MACE-MPA-0 (machine-learned potential) gives Ti$_2$TaRuO$_8$ in Immm an elastic Debye temperature θ$_D$ of 551.8 K.

r2SCAN predicts that Li$_2$TaNbO$_6$ in R3 has an elastic Debye temperature θ$_D$ of 545.5 K.

PBEsol+D3 predicts that Zn$_4$S$_3$O in P$\bar{4}$3m has an elastic Debye temperature θ$_D$ of 355.9 K.

GFN1-xTB (tight binding) gives ordered In$_{0.5}$Ga$_{0.5}$N in P$\bar{4}$m2 an elastic Debye temperature θ$_D$ of 350.1 K.

PET-OMat-S (machine-learned potential) predicts that Mo$_2$ZrTiO$_8$ in C222 has an elastic Debye temperature θ$_D$ of 414.9 K.

PBEsol gives InGaS$_3$ in R32 an elastic Debye temperature θ$_D$ of 300.0 K.

PBEsol predicts that PbSi3C4 in P3m1 has an elastic Debye temperature θ$_D$ of 678.2 K.

MACE-MPA-0 (machine-learned potential) gives AgCrTiS$_4$ in Imma an elastic Debye temperature θ$_D$ of 314.1 K.

MACE-MPA-0 (machine-learned potential) gives PtRu$_3$Ni$_2$Si$_3$ in Amm2 an elastic Debye temperature θ$_D$ of 406.9 K.

PBEsol predicts that Fe2RhCo in Fm-3m has an elastic Debye temperature θ$_D$ of 423.9 K.

MACE-MPA-0 (machine-learned potential) gives L12 Cu$_3$Pt an elastic Debye temperature θ$_D$ of 306.4 K.

PBEsol predicts that LaSiGeNbO$_8$ in I$\bar{4}$m2 has an elastic Debye temperature θ$_D$ of 463.2 K.

SevenNet-0 (machine-learned potential) predicts that Sc$_2$Al$_2$SiO$_8$ in C2/m has an elastic Debye temperature θ$_D$ of 648.0 K.

r²SCAN+D3(BJ)-ATM gives TiAgAl$_2$ in P4/mmm an elastic Debye temperature θ$_D$ of 424.3 K.

PET-OMat-S (machine-learned potential) gives GeSi$_4$C in Imm2 an elastic Debye temperature θ$_D$ of 577.8 K.

LDA gives ordered InTe$_{0.5}$Se$_{0.5}$ in P4/mmm an elastic Debye temperature θ$_D$ of 215.4 K.

PBEsol predicts that ordered Hf$_{0.5}$Zr$_{0.5}$N in P4/mmm has an elastic Debye temperature θ$_D$ of 575.3 K.

PBEsol gives Al2In2AsSb3 in Amm2 (remark: doubtful) an elastic Debye temperature θ$_D$ of 226.0 K.

MACE-MPA-0 (machine-learned potential) predicts that LiCd$_3$ in Pm$\bar{3}$m has an elastic Debye temperature θ$_D$ of 180.7 K.

MACE-MPA-0+D3(BJ) (machine-learned potential) gives hafnium germanate (HfGeO$_4$) in P2$_1$/m an elastic Debye temperature θ$_D$ of 346.2 K.

PBEsol predicts that ThAl$_3$ in P6$_3$/mmc has an elastic Debye temperature θ$_D$ of 320.3 K.

MACE-MPA-0 (machine-learned potential) predicts that GeSiS2O2 in C2 has an elastic Debye temperature θ$_D$ of 343.6 K.

PBEsol predicts that MnFeNi in P3m1 has an elastic Debye temperature θ$_D$ of 605.3 K.

PBE predicts that ordered GaAs$_{0.2}$Sb$_{0.8}$ in Imm2 (remark: doubtful) has an elastic Debye temperature θ$_D$ of 259.1 K.